First-principles data

1. transfer of the CH2C(CH)CH2 ligand from adsorbed Ru(CH2C(CH)CH2) to the Ru(10-15) surface, giving Ru* and CH2C(CH)CH2*: rev-vdW-DF2 (remark: the barrier may be too low, as DFT didn't follow the whole path) Ru-C distance in the transition state (breaking bond) 2.65 Å, magnitude of the transition state's imaginary frequency (rigid slab) 147 cm-1, net Bader charge on the adsorbate in the transition state -0.66 e, zero-point correction to the forward barrier -0.06 eV